DFT results

## Zn6Fe (space group Fm-3m), in the ferromagnetic phase
MS2 results
magnetic moment: 0.19 μB per atom

## Bi2Hg3S2Cl8 (space group C2/m)
r2SCAN+D3(BJ) results
hole mass (harmonic mean over directions): 1.606 m_e

## Ga4CuNi2Pt (space group P4mm)
HSE06 results
density of states within about 0.2 eV of the Fermi level: 0.263 states/eV per atom
elastic constant C11: 145.1 GPa
elastic constant C12: 154.5 GPa
elastic constant C13: 147.1 GPa
elastic constant C33: 164.4 GPa
elastic constant C44: 61.99 GPa

## TiMgO3 (space group R-3), R-3 ordering, 62% unlike pairs
MACE-MPA-0 (machine-learned potential) results
energy relative to the R-3 order with 25% unlike pairs: 100.1 meV/atom

## SrGaTaO5 (space group C2/c)
PBEsol results
volume: 13.6 Å³ per atom

## C7H10O5 (space group P21), external pressure of 1.5 GPa
HSE06+D3(BJ) results
lowest optical phonon at the zone centre (negative if imaginary): 56.21 cm⁻¹

## C10H10F6IN2P (space group C2/m), -1.5% biaxial strain in the (100) plane
rVV10 results
energy relative to the unstrained cell: 0.240 meV/atom
mean in-plane stress, positive in tension: -0.222 GPa

## Mo3GeSi5 (space group I4mm), (110) biaxial strain, ε∥ = +2%, ε⊥ = 0
PBEsol+DMFT results
largest lasting moment of a d shell in the paramagnet: 0.054 μB
largest instantaneous moment of a d shell: 1.693 μB
mass enhancement of the quasiparticles: 1.060

## NbPtAg3Pd (space group Pm), Pm order
LDA results
calculated band gap: 0.00 eV

## GaMn5 (space group Cmmm)
PBEsol results
volume: 11.1 Å³ per atom

## GaAl2In3N5Sb (space group Cm), same cell size and shape as In3Al2GaN5As
PBEsol results
remark: doubtful
density of states within about 0.4 eV of the Fermi level: 0.191 states/eV per atom

## Pd3In (space group Pm-3m), +1.6% uniaxial strain along [111]
HSE03 results
calculated band gap: 0.00 eV